Simulation summary

- amorphous indium gallium zinc oxide with an atomic ratio of In:Ga:Zn = 1:2:1, O atom (bonded to 2 Ga and 1 Zn; 2.88 Å from the defect) at an O vacancy holding one H (charge +1; as H on metal; the missing O was bonded to 1 In, 1 Ga and 1 Zn; nearest metals Ga at 1.7 Å, Zn at 1.9 Å, In at 2.9 Å, Zn at 3.5 Å and Ga at 3.5 Å): LAK on r²SCAN geometries (remark: such values missed their lab check; a learned potential made the glass; includes a lasting rearrangement of the glass) C_Q(¹⁷O) 4.45 MHz
- RhSi in Pnma, averaged over orientations, single crystal with fully diffuse surfaces: r²SCAN + SOC + a Boltzmann size-effect model (remark: not checked against measurements; its bulk resistivity comes from a calculation that missed its lab check) resistivity at 295 K for a film thickness of 5 nm 183 μΩ cm, resistivity at 295 K for a film thickness of 10 nm 149 μΩ cm, resistivity at 295 K for a film thickness of 20 nm 132 μΩ cm, resistivity at 295 K for a film thickness of 50 nm 122 μΩ cm
- zirconium(IV) silicate in I41/amd, missing silicon atom, charge -1, spin 1/2, about C1 symmetry, nucleus: Zr with 8 O at 1.95 to 2.37 Å, 4.3 Å from the atom with the most spin: r²SCAN on HSE06 geometries (remark: the state is in doubt; the isotropic part lacks core polarization; in a test radical the isotropic part was over 25% off the all-electron value) b(⁹¹Zr) (axial hf coupling, A∥ = a + 2b) -0.69 MHz
- α-cristobalite SiO2(101) with 4.9 Q³ silanols/nm², C atom (in C6H14O3V; bonded to H, O and 2 C; one of 2 alike) of the adsorbed product of the step O-H* + VO(OiPr)3 → O-VO(OiPr)2* + iPrOH, 0.61 nm⁻² coverage: r²SCAN ΔSCF on r²SCAN+rVV10 geometries (remark: its lab check passed, but had no case like this; the product may have lower forms) EB(C 1s) (adsorbate-free surface E_vac = 0, calibrated to one experimental line) 292.18 eV
- SiBr3Cl* → SiBr3* + Cl* on the Si-terminated TaSi2(10-12) surface: harmonic transition-state theory on optB88-vdW//rev-vdW-DF2 (remark: the same calculation in rev-vdW-DF2 missed its lab check on barriers; only an estimate, as no saddle converged) log₁₀ of the forward rate constant kf (s⁻¹) at 200 °C 5.3, log₁₀ of the forward rate constant kf (s⁻¹) at 300 °C 6.5, log₁₀ of the forward rate constant kf (s⁻¹) at 400 °C 7.4, log₁₀(k_−1/s⁻¹), reverse step, per site with θ = 1 for each reacting adsorbate, T = 300 °C -3.3, log₁₀ of the surface reaction probability per collision from the gas phase at 300 °C -5.3
- fully H-covered Si(110) (one terminal H per top Si), O atom (in C2H5O2; bonded to H and C) of reacted acetic acid (turned into C2H5O2 (with H from the slab, on Si)), 0.80 nm⁻² coverage: r²SCAN+rVV10 (remark: other products may be lower) O-H bond distance 0.97 angstrom, O-C bond distance 1.41 angstrom, height h above the top non-H atom of the adsorbate-free slab 2.8 angstrom
- first transition state in the aqueous cleavage of the Si-H bond of Si(SiH3)3-H (a cluster model of silicon) by water, 3 further explicit waters, in pure water, associative path; at this point: Si-O forms and 2 H transfers: ωB97M-V/SMD//B3LYP-D4 Wiberg bond index of the Si–H bond to the leaving group 0.89, intrinsic atomic orbital (IAO) charge on the Si center 0.34 e, q_IAO(leaving H) -0.16 e, WBI(Si–O, forming) 0.34
- TS for inward diffusion of C at Rh(100), 1.7 C atoms per nm², between the lowest-energy site up to 2.15 Å below the surface and the lowest-energy site 2.15–4.3 Å below it: rev-vdW-DF2 vertical position of C above the clean surface's outermost atoms -2.38 angstrom, C–Rh nearest-neighbour distance 1.83 angstrom, atoms-in-molecules (AIM) charge of carbon -0.38 e
- indium gallium zinc oxide in P2/m, tin–vacancy defect pair (Sn(Ga)–V(O)), Ga and Zn ordered in rows, charge +1, on the O site with 2 Ga at 1.88 to 2.15 Å and 2 Zn at 1.97 Å, atom: Sn with 4 O at 2.07 to 2.25 Å, part of the defect: PBEsol ΔSCF on r²SCAN geometries (remark: such values missed their lab check, which had only other elements) Sn 3d core-level binding energy shift relative to substitutional Sn on the Ga site in charge state +1 -0.75 eV
- dissociative electron ionisation of isolated SnHI2 to SnI2⁺ + H + 2e⁻ (cation rearranged): B2GP-PLYP-D3(BJ)//ωB97X-D3(BJ) (remark: not checked against measurements) thermochemical threshold at 0 K 9.71 eV
- SiH3CH3* on Si-terminated tetragonal MoSi2(112) with F* preadsorbed at 14.5 nm⁻², supercell area of 1.24 nm²: rev-vdW-DF2 (remark: the surface itself rearranges; the layer has a lower arrangement that the search missed; may include a further rebuilding of the surface) net Bader charge of the adsorbate 0.03 e, adsorption-induced work function change 0.04 eV, highest-frequency harmonic mode of the adsorbate 3026 cm^-1
- amorphous indium gallium zinc oxide with an atomic ratio of In:Ga:Zn = 2:3:1, O atom (bonded to 3 Ga; 2.94 Å from the defect) at interstitial H (charge -1; as H on metal; nearest metals Ga at 1.5 Å, Ga at 1.9 Å, Ga at 3.1 Å, Ga at 3.6 Å and In at 3.8 Å): LAK on r²SCAN geometries (remark: such values missed their lab check; a learned potential made the glass; usually not the lowest form at this charge; includes a lasting rearrangement of the glass) C_Q(¹⁷O) 6.64 MHz
- gas-phase reaction SiMe3(OMe) + NH3 → SiMe3(NH2) + MeOH: PBE0-D3(BJ) (remark: not checked against measurements) ΔH(298 K) of reaction 47.1 kJ/mol, ΔS_rxn at 298 K and 1 bar 17 J/(mol K)
- zinc-blende SiGe in F-43m, boron–vacancy defect pair (B(Ge)–V(Si)), alloy with ordered site occupancy, spin-only moment 1 μ_B at charge state 0, 2 μ_B at charge state -1: r²SCAN + one-dimensional multiphonon theory with HSE06 coupling (remark: the spin is unsure; from an extrapolated curve; other routes probably dominate; such values missed their lab check badly, and real capture can be far faster) direct MPE electron capture cross section at room temperature (initial charge 0) 1.2e-21 cm²
- fluorinated m-HfO2(-111) with 18.3 F/nm², reaction Hf(acac)4* → Hf vacancy + Hf(acac)4(g) at a top Hf atom (originally bonded to already come out onto the surface, 6.3 Å from its site, and has 6 F), rebuilt surface, 1.31 nm² simulation cell: RPBE//r²SCAN+rVV10 (remark: not checked against measurements; a state may be metastable; crowded by its periodic images; the surface has many rebuilt forms, and lower ones may exist; the surface is metastable, as it has a lower form) E_des(etch product) -0.99 eV
- amorphous Si3N4 with 4.3 NH2 and 4.3 NH per nm², TiCl4 adsorbed on a full inhibitor layer of acetylacetone (enol) (bound by Hacac + NH2* → C5H7O2* + NH3; 3.4 per nm²), less one molecule per cell,, 1.16 nm² cell: HSE06-D3(BJ)//r²SCAN+rVV10 (remark: not checked against measurements; one patch of a glass that a learned potential made; the slab has a lower form) energy change on adsorption of the intact molecule (negative if bound) -1.09 eV